Calculated properties

Q: What does GGA-PBE give for MnCoB4 (Pmm2)?
A: The electronic density of states near the Fermi level (within about 0.2 eV) is 0.264 states/eV per atom.

Q: What does GGA-PBE give for CaPt₅ (P6/mmm)?
A: The electronic density of states near the Fermi level (within about 0.2 eV) is 0.611 states/eV per atom.

Q: What does SCAN give for PtNiSi₃ (P3m1)?
A: The electronic density of states near the Fermi level (within about 0.2 eV) is 0.404 states/eV per atom.

Task: estimate the GGA-PBE result for a sheet of TiSeTe (on the lattice of HfSeTe) (remark: doubtful).
Answer: electronic density of states near the Fermi level (within about 0.2 eV) 0.246 states/eV per atom

Q: What does WC give for AlWCP (P3m1)?
A: The electronic density of states near the Fermi level (within about 0.2 eV) is 0.535 states/eV per atom and the Fermi-surface average of v_F is 5.832 10⁵ m/s.

Task: estimate the DFT-LDA result for HgSnSe₃ (P3m1) ([112̄0] axis strained uniaxially by +2.4%).
Answer: electronic density of states near the Fermi level (within about 0.2 eV) 0.561 states/eV per atom, strain energy 2.457 meV per atom and uniaxial stress (+ tensile, − compressive) 1.332 GPa

Task: estimate the GGA-PBEsol result for hexagonal close-packed ruthenium (+0.75% biaxial strain parallel to (0001)).
Answer: electronic density of states near the Fermi level (within about 0.2 eV) 0.775 states/eV per atom, Fermi-surface average of v_F 6.899 10⁵ m/s, strain energy 2.773 meV per atom and mean in-plane normal stress in the tension-positive convention 5.075 GPa

Q: What does DFT-LDA give for ordered Ta₀.₇₅Nb₀.₂₅Ru (I4/mmm) ([001] axis strained uniaxially by +3.6%)?
A: The electronic density of states near the Fermi level (within about 0.2 eV) is 0.867 states/eV per atom.

Q: What does LDA (VWN) give for cobalt aluminide (CoAl) (R3̄m)?
A: The electronic density of states near the Fermi level (within about 0.2 eV) is 1.004 states/eV per atom, the Fermi-surface average of v_F is 3.309 10⁵ m/s, the electron spin polarization in an energy window around E_F is -2.70 % and the maximum site-projected spin moment is 0.376 μ_B.

Task: estimate the GGA-PBEsol result for Ti₃Co₃Ge₂Si (P6̄).
Answer: electronic density of states near the Fermi level (within about 0.2 eV) 0.817 states/eV per atom, electron spin polarization in an energy window around E_F 1.83 % and maximum site-projected spin moment 0.053 μ_B

Task: estimate the revPBE result for simple cubic bismuth (Pm3̄m).
Answer: electronic density of states near the Fermi level (within about 0.2 eV) 0.575 states/eV per atom and Fermi-surface average of v_F 16.16 10⁵ m/s

Q: What does rev-vdW-DF2 give for SnZnSe2 (P4mm)?
A: The electronic density of states near the Fermi level (within about 0.2 eV) is 0.283 states/eV per atom and the Fermi-surface average of v_F is 4.967 10⁵ m/s.

Task: estimate the DFT-LDA result for CaFe2PAs (I4mm) (-3% uniaxial strain along [100]).
Answer: electronic density of states near the Fermi level (within about 0.2 eV) 0.506 states/eV per atom, strain energy 9.764 meV per atom and uniaxial stress (+ tensile, − compressive) -6.605 GPa

Task: estimate the PBE+U+D3(BJ) result for Cu2CdSnO4 (P-3m1) (at 16 GPa).
Answer: electronic density of states near the Fermi level (within about 0.2 eV) 0.470 states/eV per atom and maximum site-projected spin moment 0.003 μ_B

Q: What does GGA-PBE give for TiTaRu₂ (P4/mmm) (external pressure of 8 GPa)?
A: The electronic density of states near the Fermi level (within about 0.2 eV) is 0.773 states/eV per atom and the Fermi-surface average of v_F is 3.143 10⁵ m/s.

Task: estimate the revPBE result for BaSrRu2O6 (Amm2).
Answer: electronic density of states near the Fermi level (within about 0.2 eV) 0.695 states/eV per atom